DFT results

r2SCAN+rVV10 run on ClRhTe [P-3m1] finished: net magnetic moment = 0.00 μB per atom
r²SCAN run on P2Ru6Si [P-62m] finished: net magnetic moment = 0.19 μB per atom
GGA-PBE run on L21 CuRh2Sn finished: net magnetic moment = 0.00 μB per atom
r2SCAN+rVV10 run on γ-platinum dibismuthide finished: net magnetic moment = 0.00 μB per atom
r2SCAN+U run on barium hexafluoronickelate(IV) [R-3m] finished: net magnetic moment = 0.00 μB per atom
r²SCAN run on CdKP [P4/nmm] finished: net magnetic moment = 0.00 μB per atom
GGA-PBE run on AuPtZn2 [Cmmm] finished: net magnetic moment = 0.00 μB per atom
r2SCAN+rVV10 run on LaPt3S4 [Pmmm] finished: net magnetic moment = 0.00 μB per atom
r²SCAN run on Ni3Bi2S2 [C2/m] finished: net magnetic moment = 0.00 μB per atom
HSE run on Be2N2Zn [P-3m1] finished: net magnetic moment = 0.00 μB per atom
r2SCAN+rVV10 run on Al4S3Te3 [Cm] finished: net magnetic moment = 0.00 μB per atom
r²SCAN run on BaCuPt [P63/mmc] finished: net magnetic moment = 0.00 μB per atom
r²SCAN run on AcGa3Pd2 [P6/mmm] finished: net magnetic moment = 0.00 μB per atom
r²SCAN run on B11 AuTi finished: net magnetic moment = 0.00 μB per atom
r²SCAN run on Ca2MgS3 [P2/m] finished: net magnetic moment = 0.00 μB per atom
r²SCAN run on Ca5PbPd2 [I4/mcm] finished: net magnetic moment = 0.00 μB per atom
r2SCAN+rVV10 run on Be2GeSe4 [I-4] finished: net magnetic moment = 0.00 μB per atom
r²SCAN run on lithium zinc vanadate [Pna21] finished: net magnetic moment = 0.00 μB per atom
GGA-PBE run on BaCa4Sb3 [P-31m] finished: net magnetic moment = 0.00 μB per atom
r²SCAN run on Pd2PtSn3 [Cmcm] finished: net magnetic moment = 0.00 μB per atom
r²SCAN run on BPd8 [Pmmm] (remark: the magnetic order is undecided) finished: net magnetic moment = 0.09 μB per atom
r2SCAN+rVV10 run on potassium trichloride [Pnnm] finished: net magnetic moment = 0.00 μB per atom
r²SCAN run on AuGa [Pnma] finished: net magnetic moment = 0.00 μB per atom
r2SCAN+rVV10 run on barium metaniobate [Pbam] finished: net magnetic moment = 0.00 μB per atom
r²SCAN run on CoIr2P3Rh3 [Pmmm] finished: net magnetic moment = 0.00 μB per atom
r²SCAN run on Al3Nb4Sn3Ti6 [P-62m] finished: net magnetic moment = 0.00 μB per atom
r²SCAN run on Al3Co2Ni [Cmcm] (remark: the magnetic order is undecided) finished: net magnetic moment = 0.26 μB per atom
LDA run on Cu2PS4Ta3 [Pm] finished: net magnetic moment = 0.00 μB per atom
r2SCAN+D3 run on Br2HLa [P63/mmc] finished: net magnetic moment = 0.00 μB per atom
r2SCAN+D4 run on Mo3N2S6 [Amm2] finished: net magnetic moment = 0.00 μB per atom
GGA-PBE run on BaCaPt [F-43m] finished: net magnetic moment = 0.00 μB per atom
optB86b-vdW run on BiBrO3Ti [C2/m] finished: net magnetic moment = 0.00 μB per atom